Computed values

| crystal | symmetry | case | method | remark | result | observed |
|---|---|---|---|---|---|---|
| Bi2Se3 | P31c | +2% biaxial strain in the (10-10) plane | GGA-PBEsol | - | hole mass (harmonic mean over directions) 0.390 m_e; energy relative to the unstrained cell 2.956 meV/atom; mean in-plane stress, positive in tension 0.812 GPa | unstrained Bi2Se3 (R-3m): hole mass 0.12 m_e |
| AlIrTaLi | F-43m | - | r²SCAN | - | hole mass (harmonic mean over directions) 0.299 m_e | - |
| Lu3O4Br | P4/mmm | - | GGA-PBEsol | doubtful | hole mass (harmonic mean over directions) 1.159 m_e | - |
| C22H12S4 | P-1 | - | HSE06+D3(BJ) | doubtful | hole mass (harmonic mean over directions) 3.524 m_e | - |
| CSe2 | R-3c | at 1 GPa | PBEsol+D4 | - | hole mass (harmonic mean over directions) 1.261 m_e | - |
| Cu4I3Cl | P-43m | -0.5% biaxial strain in the (001) plane | GGA-PBEsol | - | hole mass (harmonic mean over directions) 0.429 m_e; energy relative to the unstrained cell 0.219 meV/atom; mean in-plane stress, positive in tension -0.225 GPa | - |
| C4H4Br2HgN2 | C2/c | - | r²SCAN+D3(BJ) | doubtful | hole mass (harmonic mean over directions) 0.933 m_e | - |
| Na2SeCl2Br4 | I4/m | - | TM | doubtful | hole mass (harmonic mean over directions) 1.099 m_e | - |
| C4H7BrClNS2 | Cc | - | HSE06 | doubtful | hole mass (harmonic mean over directions) 7.427 m_e | - |
| SrMgYTaO6 | F-43m | - | optB86b-vdW | - | hole mass (harmonic mean over directions) 1.150 m_e | - |
| InGaAlN3 | I212121 | - | GGA-PBEsol | - | hole mass (harmonic mean over directions) 0.391 m_e | - |
| NbTaO5 | Pm | +1.6% biaxial strain in the (001) plane | GGA-PBEsol | doubtful | hole mass (harmonic mean over directions) 2.195 m_e | - |
| C2H6Cl5SeTa | Cmc2_1 | +2.25% shear strain between [001] and [100] | LDA | doubtful: the cell may not be fully relaxed | hole mass (harmonic mean over directions) 4.195 m_e | - |
| As4Te3S3 | Cm | - | HSE06+D3 | doubtful | hole mass (harmonic mean over directions) 0.711 m_e | - |
| CdK2Cl4 | C2/m | - | r²SCAN | doubtful | hole mass (harmonic mean over directions) 1.414 m_e | - |
| C4H12Br4FeAs | F-43m | - | rVV10 | - | hole mass (harmonic mean over directions) 1.052 m_e; shear modulus (Hill average) 5.38 GPa; Young's modulus (Hill average) 13.76 GPa; elastic constant C11 17.28 GPa; elastic constant C12 6.95 GPa; elastic constant C44 5.52 GPa | - |
| CdAlBSnO6 | R3 | - | GGA-PBEsol | doubtful | hole mass (harmonic mean over directions) 1.542 m_e | - |
| Al4Ga2Sb5As | Cm | - | r²SCAN+D3(BJ) | - | hole mass (harmonic mean over directions) 0.166 m_e | - |
| In2Ga2BaO7 | R32 | - | LAK | doubtful | hole mass (harmonic mean over directions) 6.162 m_e | - |
| C10H10F6ClN2P | C2/m | - | rVV10 | doubtful | hole mass (harmonic mean over directions) 6.325 m_e | - |
| CBrN | I4mm | - | HSE06+D3(BJ) | doubtful | hole mass (harmonic mean over directions) 1.524 m_e | - |
| CsClF6 | R-3 | - | MVS | doubtful | hole mass (harmonic mean over directions) 5.211 m_e | - |
| Mg2HgZnSe3S | Cm | - | GGA-PBEsol | - | hole mass (harmonic mean over directions) 0.307 m_e | - |
| ordered PbS0.5Se0.5 | - | isolated sheet, -0.8% biaxial strain in its plane | LDA | doubtful | hole mass (harmonic mean over directions) 0.134 m_e; energy relative to the unstrained cell 1.845 meV/atom; mean in-plane stress, positive in tension -0.789 N/m | - |
| C2N2O6S2 | C2/c | at 1.5 GPa | HSE06+D3(BJ) | doubtful | hole mass (harmonic mean over directions) 7.532 m_e | - |
| C2H8ClNOPb | P-1 | - | r²SCAN+rVV10 | doubtful | hole mass (harmonic mean over directions) 5.759 m_e | - |
| C17H10N5O8Te4 | P-1 | - | rMS-RPBEl | - | hole mass (harmonic mean over directions) 1.009 m_e | - |
| CdLi2SiSe4 | I-42m | - | GGA-PBEsol | - | hole mass (harmonic mean over directions) 1.208 m_e; shear modulus (Hill average) 14.63 GPa; Young's modulus (Hill average) 38.90 GPa; elastic constant C11 56.70 GPa; elastic constant C12 38.29 GPa | - |
| Mg2Hg2SSe3 | P3m1 | - | r²SCAN | - | hole mass (harmonic mean over directions) 0.280 m_e; shear modulus (Hill average) 15.43 GPa; Young's modulus (Hill average) 42.10 GPa; elastic constant C11 73.99 GPa; elastic constant C12 44.38 GPa | - |
| CIN | R3m | at 4 GPa | r²SCAN+D3(BJ)-ATM+SOC | doubtful | hole mass (harmonic mean over directions) 1.023 m_e | - |
| Ga2LaAg3O6 | C2/m | -1% uniaxial strain along [100] | r²SCAN | doubtful | hole mass (harmonic mean over directions) 1.579 m_e | - |
| ordered Ga0.4Al0.6As | Cm | - | GGA-PBEsol | - | hole mass (harmonic mean over directions) 0.172 m_e | - |